First-principles data

We ran PBEsol ΔSCF on r²SCAN+rVV10 geometries on a C atom (in C8H10O2Ru; bonded to 3 C and Ru; one of 2 alike) of the adsorbed product of the step Ru(dmbd)(CO)3 → Ru(dmbd)(CO)2* + CO (dmbd = 2,3-dimethylbutadiene) on hydroxylated monoclinic HfO2(-111), with 2.3 terminal OH and 2.3 bridging OH per nm² (coverage 0.76 per nm²) (remark: its lab check passed, but had no case like this; the product may have lower forms) and found that its C 1s binding energy (referenced to the vacuum level of the adsorbate-free surface, calibrated to one measured line) is 290.02 eV.

When a pair made of a vanadium dopant on a Si site and a Ga dopant on a Si site in 4H-SiC (P63mc) (in its lowest form at each charge) is calculated with DD-r²SCAN (remark: the pair may not be bound; not checked against measurements), the relaxation volume at charge -2, Fermi level at the top of the valence band is 11.1 Å3, the relaxation volume at charge -2, Fermi level at the bottom of the conduction band is 10.1 Å3, the ∂E^f/∂ε_biax, (001) plane, tensile ε > 0, q = -2, EF = VBM is -274 meV/% and the dE^f/dε under [100] uniaxial tension, charge state -2, EF = EV is -109 meV/%.

We ran rev-vdW-DF2//r²SCAN+rVV10 on the etch reaction PdCl2(s) + 2 CH3CN(g) → PdCl2(CH3CN)2(g) of PdCl2 bulk phase (Pnnm) (remark: only r2SCAN+rVV10 has a lab check's verdict) and found that its overall ΔE per removed atom is -0.03 eV.

We ran RPBE//r²SCAN+rVV10 on the reaction F* + H* → HF(g) (recombinative desorption) at the two atoms of one dimer (Ge-F and Sn-H) on otherwise clean germanium (001)-(2×1) surface (2.56 nm² cell) (remark: r2SCAN+rVV10 missed its lab check on barriers) and found that its activation barrier is 1.49 eV and its activation energy of the reverse reaction starting from the adsorbed products is 0.82 eV.